| Crystal | Symmetry | System | Method | Remark | Result |
|---|---|---|---|---|---|
| dissociation of adsorbed CF into C* and F* on Ir(211) | - | - | r2SCAN+rVV10//rev-vdW-DF2 | the same calculation in rev-vdW-DF2 missed its lab check | activation energy (Ea) relative to the adsorbed reactant state 1.03 eV |
| hexagonal lanthanum(III) oxide | P3̄m1 | V_La–Si_La, charge -2, atom: O with 1 Si at 1.64 Å and 3 La at 2.55 to 3.21 Å, 1.6 Å from the defect | DFT-r2SCAN | - | net Bader charge on O in the ground state -1.56 e; Bader charge difference Δq of O (defective minus pristine crystal) -0.20 e |
| gas-phase reaction GeF4 → GeF3 + F | - | - | CCSD(T)//PBE0-D3(BJ) | - | bond dissociation enthalpy (BDE) at 298 K 526.0 kJ/mol |
| reaction of Al(CH₃CH(CH₂)CH₃)3Cl* with Ta(CH₃)₃Cl* to form Al(CH₃CH(CH₂)CH₃)2Cl* and Ta(CH₃CH(CH₂)CH₃)(CH₃)₃Cl* on aluminum-terminated Al₃Ta(110) | - | - | rev-vdW-DF2 | this method missed its lab check | Ea relative to separately adsorbed reactants 2.47 eV |
| clean C54-TiSi₂(001) relative to a-SiO₂ with a surface coverage of 4.1 OH nm⁻² | - | initial uptake of MoCl5 after the inhibitor butanethiol (100 Pa; a layer with a one-molecule gap in each cell wherever it stays), precursor at 10 Pa | transition-state theory on r2SCAN+rVV10 (no better than guessing on published processes) | this method missed its lab check on sticking probabilities; first steps on ideal surfaces, not a film's selectivity; one patch of a glass that a learned potential made; the slab has a lower form; this approach missed its lab check on selectivity; uptake on SiO2 may be too low; uptake on TiSi2(001) is rough | decimal log of the ratio of uptake rates on TiSi₂(001) and on SiO₂ at 250 °C 1.0 |
| amorphous indium-zinc oxide (1:3 In:Zn) | - | O atom (neighbours Zn at 1.96 Å (which has 4 O), Zn at 2.05 Å (4 O), In at 2.07 Å (5 O), Zn at 2.36 Å (5 O), Zn at 2.44 Å (5 O)), defect-free, quenched sample 2 | r2SCAN ΔSCF | not checked against measurements; a learned potential made the glass | O 1s binding energy relative to the average for oxygen in the defect-free film 0.06 eV |
| gas-phase dissociative electron attachment e⁻ + HfMeCl2 → HfCl2 + CH3⁻ | - | - | B2GP-PLYP-D3(BJ)//ωB97X-D3(BJ) | not checked against measurements; spin-contaminated | thermochemical onset at 0 K 3.16 eV |
| interstitial O at the Σ9 (114)[1-10] symmetric tilt grain boundary in bcc W | - | one O atom per 0.21 nm² of boundary, pulled along its normal at 0 K with the lateral lattice held, 34-site bicrystal 4.5 Å across at its narrowest with boundaries 13 Å apart | RPBE | not checked against measurements; a rearranged structure's, as its atoms slid first; usually a few % past an instability | ideal tensile strength σ_max (peak normal stress) 24.8 GPa |
| pair of neutral Ar and Ta atoms in vacuum | - | lowest electronic state found, relative to the separate atoms | scalar-relativistic r2SCAN | not checked against measurements; lacks spin-orbit coupling, which matters here | interatomic potential at 2.8 Å 0.172 eV; interatomic potential at 3 Å 0.102 eV; interatomic potential at 3.25 Å 0.052 eV; interatomic potential at 3.5 Å 0.023 eV |
| bare MgO(100) | - | C atom (in CHO2; bonded to H and 2 O) of reacted HCOOH (split into CHO2 (on Mg) and H (on O)), coverage 0.71 per nm² | PBEsol ΔSCF on r2SCAN+rVV10 geometries | other products may be lower; less sure, as electrons probably drifted into a level that the hole pulls down | C 1s binding energy (referenced to the vacuum level of the adsorbate-free surface, calibrated to one measured line) 292.70 eV |
| the gas-phase reaction InCl3(NH3) → InCl3 + NH3 | - | - | a collision-limit estimate on ωB97M-V//PBE0-D3(BJ) | not checked against measurements | log10 of an upper bound on the high-pressure rate constant in s⁻¹ at 200 °C 3.7; log10 of an upper bound on the high-pressure rate constant in s⁻¹ at 300 °C 6.0; log10 of an upper bound on the high-pressure rate constant in s⁻¹ at 400 °C 7.6 |
| 4H-silicon carbide | - | Re_Si center, on the quasi-cubic site of Si, net spin 2 μB at charge +1 and 1 μB at charge 0 | DFT-r2SCAN | - | total mass-weighted distortion ΔQ (+1/0) 1.37 amu^½ Å; maximum atomic displacement between charge states +1 and 0 0.09 Å |
| amorphous In-Ga-Zn oxide (In:Ga:Zn = 3:1:1) | - | O atom (bonded to 3 In and 1 Ga; 2.88 Å from the defect) at interstitial H (charge -1; as H on metal; nearest metals In at 1.8 Å, Ga at 1.8 Å, In at 3.1 Å, Ga at 3.1 Å and In at 3.4 Å) | HSE06 on r2SCAN geometries | such values missed their lab check; a learned potential made the glass; usually not the lowest form at this charge | ¹⁷O quadrupole coupling constant (C_Q) -2.21 MHz |
| aqueous acid attack by H₃O⁺ on cluster-modeled Al₂O₃ (Al(OH)₂(H₂O)-OAl(OH)₂(H₂O)) with hydrolytic Al-O bond rupture | - | 3 further explicit waters, etchant at 1 mol/L, hydrolysis | DLPNO-CCSD(T)/CBS//B3LYP-D4 plus ωB97M-V/SMD solvation | this method missed its lab check; the metal has fewer neighbors than in many solids, so may react far more easily than its film; the metal may hold too few waters; ωB97M-V's barriers on metals are below measured ones; forms with a further bridge, which can be much lower, were left out | overall free-energy barrier ΔG‡ (25 °C, largest climb from the reactants or any earlier minimum) 58.4 kJ/mol; per-bond log10 TST rate (rate in s⁻¹) for 1 M etchant at T = 25 °C 2.6 |
| gaseous InF(OH)⁻ | - | singlet, anion of: fluoro(hydroxo)indium | ωB97X-D3(BJ) | - | In–F separation 2.102 Å; In–O separation 2.102 Å; θ_F-In-O 91 deg |
| unsupported (111) nanosheet comprising 5 cationic layers of m-HfO₂ (P21/c) | - | with 2 × (O replaced by 2 F) on each face per 49 Å² cell | one-shot HSE06 on r2SCAN+rVV10 orbitals and geometries | not checked against measurements | specific surface energy (mean of both faces, relative to the crystal and free HF and H2O at 0 K) 0.04 J/m2; energy above the monoclinic bulk (space group P21/c), with HF and H₂O referenced to the free molecules at 0 K 11.0 meV per cation; reaction energy relative to the bare film per O replaced by 2 F, consuming HF and releasing H₂O (negative if favorable) -1.993 eV; ionisation potential shift relative to the clean slab (measured from the bulk valence band maximum, averaged over the two faces) 1.18 eV |